DFT results

Q: What does r²SCAN+rVV10 give for CdTe?
A: The theoretical density is 5.75 g/cm^3, the energy relative to competing phases is -287 meV atom⁻¹ and the cohesion energy is 2.43 eV atom⁻¹.
In the lab, CdTe (F-43m) shows a density of 5.86 g/cm³ (cubic) and a cohesive energy of 99 kcal/mol.

Q: What does DFT (PBE) give for NaPt3 (Pm-3m)?
A: The calculated bandgap is 0.0 eV.

Q: What does r2SCAN meta-GGA give for tetragonal Pd2LuCa (P4/mmm)?
A: The formation energy per atom is -0.8 eV atom⁻¹.

Task: estimate the r2SCAN meta-GGA result for tetragonal NiK2H4 (I4/mmm).
Answer: magnetic moment per atom 0.0 Bohr magnetons per atom

Q: What does r²SCAN+D4 give for the (203) face of tetragonal CuXeI (P4/nmm)?
A: The surface energy γ is 0.1 J/m2.

Q: What does RPBE give for the (112) surface of ScPdAu2 (I4/mmm)?
A: The energy of carbon adsorption with the revised Perdew–Burke–Ernzerhof (RPBE) functional is 3.96 eV, the E_ads of CH3 (RPBE) is 1.13 eV and the RPBE-calculated ΔE_ads(C) − ΔE_ads(CH3) is 2.83 eV.

Task: estimate the VASP (PBEsol with hybrid band edges) result for SnS:Na ([Na] = 10^18.8 cm⁻³, growth temperature 300 °C, anion share 0.7).
Answer: log10 p (cm^-3) 18.80, acceptor depth 0.00140 eV and supersaturation in energy terms -0.179 eV

Task: estimate the r2SCAN meta-GGA result for the (10-10) surface of Pt5Sn (P-62m).
Answer: surface energy γ 1.4 J/m2

Task: estimate the DFT (PBE) result for cubic RuPa (Pm-3m).
Answer: formation energy per atom -0.3 eV atom⁻¹

Task: estimate the DFT code (PBE) result for the cation-first MgZn3Se2Te2/Ga2In2PAs3 interface with Ga2In2PAs3 under +0% strain (remark: positive if it keeps its carrier in the second material).
Answer: VBO 0.737 eV and conduction band offset (CBO) 0.202 eV

Task: estimate the r²SCAN+rVV10 result for monoclinic BaK2Te2 (C2/m).
Answer: theoretical density 3.45 g/cm^3, energy relative to competing phases 66 meV atom⁻¹ and cohesion energy 3.32 eV atom⁻¹

Task: estimate the r²SCAN+D4 result for orthorhombic LuSBr (Pmmn).
Answer: formation energy per atom -2.2 eV atom⁻¹